Zn₂Sc₂S₅ (C2/c) / r²SCAN+rVV10 / calculated density 3.48 g cm⁻³ / energy above the convex hull of competing phases 106 meV/atom / cohesive energy per atom 4.58 eV per atom
Cu₃O₄ (P1̄) / r²SCAN / formation energy -0.60 eV per atom
V₂FeIr (P3̄c1) / r²SCAN / formation energy -0.36 eV per atom
Hf₆Ge (P6₃/m) / r²SCAN / magnetic moment per atom 0.00 Bohr magnetons per atom
Mn₃FeC (Pm3̄m) / r²SCAN (remark: the magnetic order is undecided) / magnetic moment per atom 0.00 Bohr magnetons per atom
La₃Mg₄Sb₅O₂₁ (P1) / r²SCAN+U / calculated density 5.80 g cm⁻³ / energy above the convex hull of competing phases 34 meV/atom
Na₃FeMo₂O₉ (R3m) / r²SCAN+U / bulk modulus B0 65 GPa
Cd₂AsSe₄F (P1) / r²SCAN+rVV10 / calculated direct band gap 1.31 eV
YSc5Fe10Be2 (Imm2) / r²SCAN / G 55 GPa / E 141 GPa
TiCu₃Si₃ (C2/m) / r²SCAN / average volume per atom 13.0 Å³/atom
ZnGaON (Pmc2₁) / r²SCAN / calculated energy gap 0.80 eV
AuSiAs (R3m) / r²SCAN+rVV10 / formation energy -0.06 eV per atom